Calculated properties

[r2SCAN+rVV10 with HSE06 band edges] Pm-3m Mg3NF3(100) on P63/mmc CaIn2P2(10-10): ΔEv (film relative to the substrate) = -4.13 eV, ΔEc (film relative to the substrate) = 0.22 eV
[r2SCAN+rVV10 with HSE06 band edges] Sc₂Te₃(001) [Fddd]/La₂SiO₅(101̄) [P2₁/c]: ΔEv (film relative to the substrate) = 3.56 eV, ΔEc (film relative to the substrate) = -2.35 eV
[r2SCAN+rVV10 with HSE06 band edges] ZnSiN₂(010) [Pna2₁]/C(100) [Fd3̄m]: ΔEv (film relative to the substrate) = -2.25 eV, ΔEc (film relative to the substrate) = -2.68 eV
[r2SCAN+rVV10 with HSE06 band edges] P42/mnm GeO2(100) on P-3m1 TiS2(0001): ΔEv (film relative to the substrate) = -2.95 eV, ΔEc (film relative to the substrate) = 0.19 eV
[r2SCAN+rVV10 with HSE06 band edges] As₂S₃(010) [P2₁/c]/InP(110) [F4̄3m]: ΔEv (film relative to the substrate) = -1.02 eV, ΔEc (film relative to the substrate) = 0.30 eV
[r2SCAN+rVV10 with HSE06 band edges] KMnF₃(100) [Pm3̄m]/TaRuSb(100) [F4̄3m]: ΔEv (film relative to the substrate) = -2.00 eV, ΔEc (film relative to the substrate) = 1.83 eV
[r2SCAN+rVV10 with HSE06 band edges] Ba₄Ta₂O₉(101̄0) [P6₃/m]/InOF(101) [Fddd]: ΔEv (film relative to the substrate) = 1.96 eV, ΔEc (film relative to the substrate) = 4.41 eV
[r2SCAN+rVV10 with HSE06 band edges] Zn₂V₂O₇(110) [C2/m]/HfZrO₄(110) [P1̄] [baddeleyite (110)]: ΔEv (film relative to the substrate) = -0.39 eV, ΔEc (film relative to the substrate) = -2.31 eV
[r2SCAN+rVV10 with HSE06 band edges] MoO₃(100) [Pnma]/Cu₂SiSe₃(010) [Cc]: ΔEv (film relative to the substrate) = -2.49 eV, ΔEc (film relative to the substrate) = -0.70 eV
[r2SCAN+rVV10 with HSE06 band edges] LaAlO₃(101̄4) [R3̄c]/GaN(110) [F4̄3m]: ΔEv (film relative to the substrate) = -1.81 eV, ΔEc (film relative to the substrate) = 0.43 eV
[r2SCAN+rVV10 with HSE06 band edges] MoO₃(100) [Pnma]/Ta₃I₇(001) [Cmce]: ΔEv (film relative to the substrate) = -2.48 eV, ΔEc (film relative to the substrate) = -0.52 eV
[r2SCAN+rVV10 with HSE06 band edges] Pna21 CdP2(100) on Fd-3m Ge(110): ΔEv (film relative to the substrate) = -1.17 eV, ΔEc (film relative to the substrate) = 0.28 eV
[r2SCAN+rVV10 with HSE06 band edges] RbLuSe₂(0001) [R3̄m]/SrO₂(001) [I4/mmm]: ΔEv (film relative to the substrate) = 4.05 eV, ΔEc (film relative to the substrate) = 2.00 eV
[hybrid DFT (HSE06)] GaP(110) [F4̄3m]/CuGaS₂(110) [I4̄2d]: ΔEv (film relative to the substrate) = 0.22 eV
[r2SCAN+rVV10 with HSE06 band edges] I-42d CuGaS2(101) on C2/m In2Ge2O7(010): ΔEv (film relative to the substrate) = 2.38 eV, ΔEc (film relative to the substrate) = 0.69 eV
[r2SCAN+rVV10 with HSE06 band edges] SrTe(100) [Fm3̄m]/MgTe(101̄0) [P6₃mc]: ΔEv (film relative to the substrate) = 0.26 eV, ΔEc (film relative to the substrate) = -0.65 eV
[r2SCAN+rVV10 with dielectric-dependent hybrid r2SCAN band edges] ZnSnSb₂(110) [I4̄2d]/AgI(110) [F4̄3m] (remark: not checked against measurements): ΔEv (film relative to the substrate) = 1.54 eV, ΔEc (film relative to the substrate) = -1.11 eV
[r2SCAN+rVV10 with HSE06 band edges] I-42d CdSiAs2(110) on F-43m GaAs(110) (remark: not checked against measurements): ΔEv (film relative to the substrate) = -0.21 eV, ΔEc (film relative to the substrate) = -0.06 eV
[r2SCAN+rVV10 with HSE06 band edges] CuInS₂(110) [I4̄2d]/GaAs(110) [F4̄3m]: ΔEv (film relative to the substrate) = -0.54 eV, ΔEc (film relative to the substrate) = -0.66 eV
[r2SCAN+rVV10 with HSE06 band edges] Pm-3m RbCaF3(110) on F-43m GaSb(110): ΔEv (film relative to the substrate) = -6.02 eV, ΔEc (film relative to the substrate) = 2.08 eV
[r2SCAN+rVV10 with HSE06 band edges] ZnSiN₂(010) [Pna2₁]/BeSe(100) [F4̄3m]: ΔEv (film relative to the substrate) = -0.95 eV, ΔEc (film relative to the substrate) = 0.60 eV
[r2SCAN+rVV10 with HSE06 band edges] NiTiO₃(0001) [R3̄]/Ca₂Si(100) [Pnma]: ΔEv (film relative to the substrate) = -2.60 eV, ΔEc (film relative to the substrate) = 0.89 eV
[r2SCAN+rVV10 with dielectric-dependent hybrid r2SCAN band edges] AlP(110) [F4̄3m]/ZnSnP₂(110) [I4̄2d] (remark: not checked against measurements): ΔEv (film relative to the substrate) = -0.95 eV, ΔEc (film relative to the substrate) = -0.19 eV
[r2SCAN+rVV10 with HSE06 band edges] CdSe(101̄0) [P6₃mc]/Rb₂PbCl₆(111) [Fm3̄m]: ΔEv (film relative to the substrate) = 1.78 eV, ΔEc (film relative to the substrate) = 0.96 eV
[r2SCAN+rVV10 with HSE06 band edges] Fm-3m BaO(100) on F-43m CdTe(110): ΔEv (film relative to the substrate) = -0.66 eV, ΔEc (film relative to the substrate) = 1.28 eV
[r2SCAN+rVV10] F-43m AgI(110) on P-4m2 InGaSb2(100) [zincblende (110)] (remark: not checked against measurements): ΔEv (film relative to the substrate) = -0.94 eV, ΔEc (film relative to the substrate) = 0.76 eV
[r2SCAN+rVV10 with HSE06 band edges] Pnma Sr3GeO(100) on Fd-3m C(110): ΔEv (film relative to the substrate) = 1.61 eV, ΔEc (film relative to the substrate) = -3.04 eV
[r2SCAN+rVV10 with dielectric-dependent hybrid r2SCAN band edges] InGaP₂(112) [P4̄m2] [zincblende (110)]/CdSiAs₂(110) [I4̄2d], fit 3 (remark: not checked against measurements): ΔEv (film relative to the substrate) = -0.19 eV, ΔEc (film relative to the substrate) = 0.16 eV
[r2SCAN+rVV10 with HSE06 band edges] PbSe(111) [Fm3̄m]/SrH₂(001) [Pnma]: ΔEv (film relative to the substrate) = 1.88 eV
[r2SCAN+rVV10 with HSE06 band edges] F-43m CdS(110) on Fm-3m K2Pt(110): ΔEv (film relative to the substrate) = -1.34 eV, ΔEc (film relative to the substrate) = -1.05 eV
[r2SCAN+rVV10 with HSE06 band edges] InSe(0001) [P6₃/mmc]/Cs₂PtCl₆(111) [Fm3̄m]: ΔEv (film relative to the substrate) = 1.85 eV, ΔEc (film relative to the substrate) = -0.18 eV
[r2SCAN+rVV10 with HSE06 band edges] R-3c RhF3(10-14) on Pa-3 MgTe2(110): ΔEv (film relative to the substrate) = -1.90 eV, ΔEc (film relative to the substrate) = -0.44 eV